Computed values

* TaNbSi (space group Fmmm): r²SCAN bulk modulus 215 GPa
* Mg2RuBr6 (space group P-31m, no. 162): r²SCAN bulk modulus 15 GPa
* Gd5IrTe4 (space group I4/m, no. 87): r2SCAN+rVV10 bulk modulus 56 GPa
* Li2PtGa (space group P63/mmc, no. 194): r²SCAN bulk modulus 68 GPa
* Li3Ba2AgTe4 (space group P-3m1, no. 164): r2SCAN+rVV10 bulk modulus 32 GPa
* PbScAlS4 (space group P21, no. 4): r²SCAN bulk modulus 25 GPa
* Os2TiSi (space group Fm-3m): r²SCAN bulk modulus 299 GPa
* KBa3SiS3 (space group Pban): r²SCAN bulk modulus 34 GPa
* SrCa3Hf4O12 (space group Pm, no. 6): r²SCAN bulk modulus 169 GPa
* Ba31YO31N (space group C2/m, no. 12): PBEsol bulk modulus 75 GPa
* ScPd7 (space group Cmmm): r²SCAN bulk modulus 171 GPa
* MgMn4N5 (space group R-3m, no. 166): r²SCAN bulk modulus 204 GPa
* strontium pyrotantalate (Sr2Ta2O7) (space group Fd-3m, no. 227): r2SCAN+rVV10 bulk modulus 171 GPa
* LiOH·H2O (space group Pm, no. 6): r2SCAN+D4 bulk modulus 40 GPa
* CsPr3Ru6Ir2Si6As2 (space group P-4m2): r²SCAN bulk modulus 92 GPa
* Co20TaSe42 (space group P-3, no. 147): r2SCAN+rVV10 bulk modulus 62 GPa
* CsRbMo3Tc3Sb3Se3 (space group P21/m, no. 11): r2SCAN+rVV10 bulk modulus 33 GPa
* Y2AlN3 (space group Pnma, no. 62): r²SCAN bulk modulus 135 GPa
* HfTaMn2Co4Sb4 (space group I-4, no. 82): r²SCAN bulk modulus 133 GPa
* Cs2Zr9Ru12Al5As2 (space group P-4m2, no. 115): r²SCAN bulk modulus 47 GPa
* CuPt2Se6 (space group P-31m, no. 162): r2SCAN+D4 bulk modulus 65 GPa
* MgMnTeO6 (space group P312, no. 149): r2SCAN+U bulk modulus 135 GPa
* CoVO4 (space group Imma, no. 74): r2SCAN+U bulk modulus 192 GPa
* LiCuSi2B12 (space group R3m, no. 160): r²SCAN bulk modulus 182 GPa
* MgZn2In4Al3SnSbN12 (space group P1, no. 1): r2SCAN+rVV10 bulk modulus 161 GPa
* CuRh2O3(OH) (space group P21/m, no. 11): r2SCAN+D4 bulk modulus 169 GPa
* copper germanide (Cu3Ge) (space group P63/mmc, no. 194): r²SCAN bulk modulus 145 GPa
* YHf2ZrN4 (space group R-3m): r²SCAN bulk modulus 246 GPa
* K2Sc3Zr6O6N6 (space group Cm, no. 8): r²SCAN bulk modulus 130 GPa
* IrVO4 (space group Cmmm): r²SCAN bulk modulus 271 GPa
* Ba3GeO (space group Pnma, no. 62): r²SCAN bulk modulus 40 GPa
* MgZn2Mo2O9 (space group P21/m): r²SCAN bulk modulus 48 GPa